{"formula": "BaMg₂O₁₄Si₄Sr₃", "sg": "Cm", "xc": "vdW-DF-C09", "remark": "doubtful: it includes the strain energy of another functional's geometry", "ΔE_mix vs. P-421m Ba₂MgSi₂O₇ and P-421m Sr₂MgSi₂O₇ [meV atom⁻¹]": 0.529}
{"formula": "BaSrMgSi2O7", "sg": "P21", "xc": "r²SCAN", "ΔE_mix vs. P-421m Ba₂MgSi₂O₇ and P-421m Sr₂MgSi₂O₇ [meV atom⁻¹]": 1.404}